Calculated properties

| Crystal | Symmetry | Theory | Heat of formation [eV per atom] |
|---|---|---|---|
| lead gallium uranium chloride PbGa2UCl8 | P2/m | r²SCAN+rVV10 | -1.48 |
| Fr5AgBi2 intermetallic | R-3m | r²SCAN+rVV10 | -0.43 |
| Ca1 Fe1 N1 P1 | P4/nmm | r2SCAN meta-GGA | -1.02 |
| MgZr5 intermetallic | P4/mmm | r2SCAN meta-GGA | 0.04 |
| Rh4Zn3In | R-3m | r2SCAN meta-GGA | -0.47 |
| Br1 Hg2 Rb1 S2 | P2_1/m | r²SCAN+rVV10 | -0.74 |
| copper magnesium cobalt oxide Cu3MgCo4O12 | Im-3 | r²SCAN+U | -1.09 |
| S2 Sc6 Se3 Te1 | C2/m | r2SCAN meta-GGA | -1.79 |
| C10H8CuN10 | P2_1/c | r²SCAN+rVV10 | 0.10 |
| PuP2IO8 | C2/m | r2SCAN meta-GGA | -2.24 |
| silver aluminum fluoride Ag2AlF5 | Cmcm | r2SCAN meta-GGA | -2.50 |
| CuSnO(AsO4) | C2/c | r2SCAN meta-GGA | -1.29 |